Computed values

alpha-NaFeO2-type sodium indate, lattice parameters set to CuInO2 values; PBE+U (remark: doubtful); hole conductivity effective mass (directional harmonic mean) 3.123 mₑ
zinc germanium nitride (R-3m, #166), (0001) biaxial strain, ε = +1.2%; DFT-PBEsol; hole conductivity effective mass (directional harmonic mean) 0.631 mₑ; G_H 92.20 GPa; Young's modulus E in the Hill approximation 239.5 GPa; elastic tensor component C11 403.9 GPa; elastic tensor component C12 114.9 GPa
GeSi3 (P3m1), -0.8% biaxial strain in the (0001) plane; GFN1-xTB (tight binding); hole conductivity effective mass (directional harmonic mean) 0.324 mₑ; ΔE vs. the undeformed cell 1.657 meV per atom; direction-averaged in-plane stress σ_ip (positive for tension) -1.475 GPa
α-germanium monotelluride, +1.6% (0001) biaxial strain, out-of-plane dimension fixed; DFT-PBEsol (remark: doubtful); hole conductivity effective mass (directional harmonic mean) 0.161 mₑ [expt.: GeTe (R3m): hole mass = 0.3 m_e (2e+20 carriers per cm³, density-of-states)]
Li2KSb (Fm-3m, #225); DFT (r2SCAN); hole conductivity effective mass (directional harmonic mean) 0.273 mₑ
GeSiO4 (I-4, #82); DFT-PBEsol (remark: doubtful); hole conductivity effective mass (directional harmonic mean) 5.117 mₑ
ZnSiN2 (R3m); GLLB-SC; hole conductivity effective mass (directional harmonic mean) 0.738 mₑ
rutile stannic oxide; DFT-PBE; hole conductivity effective mass (directional harmonic mean) 1.460 mₑ